Computed values

SrLa2O4 (Fd-3m), P at the O position, 1 of 16 replaced by r2SCAN -> calculated largest spacing between adjacent energy levels near the Fermi level 1.933 eV, calculated energy separation between the highest filled and lowest empty states 0.642 eV
MnFeAl2(100) slab (I-4m2), d_slab = 5.4 Å by TASK -> calculated band-gap energy 0.00 eV
Au2Zn2Al, film, in (010) orientation,, thickness: approx. 14 Å, indexing: ordered cell by SG4 -> mean density of states in a window of roughly ±0.2 eV centred on EF 0.366 states/eV per atom
ordered ZrBr2.5Cl0.5 (Amm2), neutral interstitial Zr, 32-site supercell by rVV10 -> mean density of states in a window of roughly ±0.4 eV centred on EF 0.571 states/eV per atom
Zr3Mn3Ge2Si, film, in (10-10) orientation,, around 11 Å in thickness, indices relative to the ordered structure's axes, outermost Ge exchanged for Ga by r2SCAN -> mean density of states in a window of roughly ±0.2 eV centred on EF 0.563 states/eV per atom, spin polarisation in the vicinity of the Fermi level 3.50 %, maximum local spin moment 3.348 Bohr magnetons
Sc2Ga2GeO8 (C2/m), neutral Sc interstitial, 26-atom cell, from the pure elements by AM05 (remark: doubtful: it includes the strain energy of another functional's geometry) -> ΔEf -0.78 eV
MgLaPdSi2 (I-4m2), (100) surface, 8.3 Å film by LDA (remark: doubtful: it includes the strain energy of another functional's geometry) -> γ_surf 1.57 J m⁻²
Mg3Ga (Pmmn), Al at the Ga position, 1 of 8 replaced by PBEsol -> ΔE_sub 0.36 eV